TiMoGeSi3 (P4mm) by DFT-r2SCAN -> formation energy per atom -0.3 eV atom⁻¹
Ge4MoO11 (No. 2) by DFT-PBEsol -> formation energy per atom -1.8 eV atom⁻¹
CaHf3B8 (P6/mmm) by DFT-r2SCAN -> formation energy per atom -0.9 eV atom⁻¹
Sn2Li2TeSe2 (No. 166) by r2SCANh -> formation energy per atom -0.8 eV atom⁻¹
Sr2Ba3Ge2N6 (No. 15) by DFT-HSE06 -> formation energy per atom -0.6 eV atom⁻¹
SiPN3 (No. 4) by DFT-r2SCAN -> formation energy per atom -0.8 eV atom⁻¹
β-hafnium oxyphosphate by DFT-r2SCAN -> formation energy per atom -3.1 eV atom⁻¹
HgSrBaGe (No. 74) by DFT-r2SCAN -> formation energy per atom -0.6 eV atom⁻¹